First-principles data

mBEEF run on HfSnO4 (I-4m2) finished: volume per atom = 13.8 Å^3/atom
r²SCAN+D3(BJ) run on Pt3Te5Se (R3) finished: volume per atom = 24.2 Å^3/atom
vdW-DF-cx run on Ta2WCu (Fm-3m) finished: volume per atom = 16.0 Å^3/atom
LDA run on Ga2BiSbO8 (Cmmm) finished: volume per atom = 11.2 Å^3/atom
AM05 run on ScHf3N4 (Pm-3m) finished: volume per atom = 11.3 Å^3/atom
PBEsol run on VIrO4 (Cmmm) finished: volume per atom = 10.1 Å^3/atom
r2SCAN run on InAl3As3N (Pm) finished: volume per atom = 20.2 Å^3/atom
GFN1-xTB (tight binding) run on In2AlP2As (I-4m2), -0.8% (001) biaxial strain finished: volume per atom = 24.6 Å^3/atom